At the SOGGA11 level, Zr3S2Se4 (R3) shows a mh* (harmonic average over directions) of 0.317 m_0. At the r2SCAN level, Rb2Cd2SSe2 (C2/m) (remark: doubtful) shows a mh* (harmonic average over directions) of 0.764 m_0. According to PBEsol, SrCa4Bi2O2 (Pmm2) has a mh* (harmonic average over directions) of 0.166 m_0, a Voigt–Reuss–Hill shear modulus of 31.70 GPa, an E_VRH of 79.14 GPa, a Γ-point frequency of the computational cell's topmost phonon branch of 420.1 cm⁻¹, an E_mix (ref. Sr5Bi2O2 and Ca5Bi2O2, both P4/mmm) of 9.630 meV atom⁻¹ and a Voigt-Reuss-Hill Poisson ratio ν_VRH of 0.248. According to r2SCAN, Sr3CoC3N3 (P63/m) has a mh* (harmonic average over directions) of 3.403 m_0. At the r2SCAN level, BeCdSi2P4 (I-4) shows a mh* (harmonic average over directions) of 0.324 m_0, a Voigt–Reuss–Hill shear modulus of 56.27 GPa, an E_VRH of 139.9 GPa, a c11 of 143.6 GPa, a c12 of 60.65 GPa and a c13 of 65.91 GPa. According to r2SCAN, Ba2Ca2P2O (I4/mmm) has a mh* (harmonic average over directions) of 0.337 m_0, a Voigt–Reuss–Hill shear modulus of 35.18 GPa, an E_VRH of 86.37 GPa, a c11 of 116.3 GPa, a c12 of 31.89 GPa and a c13 of 23.07 GPa. According to r2SCAN, Sr4Mg2Bi3P (Cm) has a mh* (harmonic average over directions) of 0.969 m_0, a Voigt–Reuss–Hill shear modulus of 20.72 GPa, an E_VRH of 51.88 GPa, an E_mix (ref. Sr2MgBi2 and Sr2MgP2, both Cmc21) of 20.55 meV atom⁻¹, a Voigt-Reuss-Hill Poisson ratio ν_VRH of 0.252 and a polycrystalline P-wave velocity of 3.469 km s⁻¹. At the HSE06 level, GaSeTe (P1) shows a mh* (harmonic average over directions) of 0.387 m_0. According to LDA, a 2D sheet of scandium oxychloride (Pmmn) (number of layers: 1) (remark: doubtful) has a mh* (harmonic average over directions) of 0.702 m_0. At the WC level, Ba4Bi2S (C2/m) shows a mh* (harmonic average over directions) of 0.155 m_0. According to MGGAC, K2RbTlCd2Si2S8 (P222) has a mh* (harmonic average over directions) of 1.767 m_0. At the r2SCAN level, CsRbI2Cl12 (R-3m) shows a mh* (harmonic average over directions) of 1.187 m_0, a median optical transition energy of 4.527 eV and an E_mix (ref. CsICl6 and RbICl6, both R-3m) of -0.436 meV atom⁻¹. At the r2SCAN+D3(BJ)-ATM level, Mg2Zn3S3O2 (P1) (remark: doubtful) shows a mh* (harmonic average over directions) of 0.738 m_0. At the WC level, HfZr2SnO8 (P-42m) (remark: doubtful) shows a mh* (harmonic average over directions) of 2.129 m_0. At the HSE06 level, rubidium tetrathioarsenate (I-43m) shows a mh* (harmonic average over directions) of 1.897 m_0. At the revTPSS level, PoHgSe2 (C2/m) shows a mh* (harmonic average over directions) of 0.468 m_0. According to LAK, Mg4SeO3 (Pm-3m) has a mh* (harmonic average over directions) of 0.733 m_0 and a median optical transition energy of 9.287 eV. According to HSE06, ZrGe3O8 (P2) (remark: doubtful) has a mh* (harmonic average over directions) of 2.079 m_0. At the rVV10 level, a sheet of InTaOBr4 (C2) (4 layers) shows a mh* (harmonic average over directions) of 0.395 m_0. According to rVV10, BiSb3Se4Te2 (Cm) (remark: doubtful: the gap is so narrow that the bands may be inverted) has a mh* (harmonic average over directions) of 0.167 m_0. According to rVV10, Hf2ZrS3Se3 (P31m) has a mh* (harmonic average over directions) of 0.305 m_0, a Voigt–Reuss–Hill shear modulus of 23.62 GPa, an E_VRH of 58.54 GPa, a c11 of 121.8 GPa and a c12 of 26.01 GPa. According to LDA, Ir2P3N (P21) has a mh* (harmonic average over directions) of 0.322 m_0 and an E_mix (ref. IrN2 and IrP2, both P21/c) of 183.3 meV atom⁻¹. At the r2SCAN level, FrNbF6 (R-3) (remark: doubtful) shows a mh* (harmonic average over directions) of 6.117 m_0. At the HLE17 level, Rb3LuSc2Po6 (C2/m) shows a mh* (harmonic average over directions) of 0.309 m_0.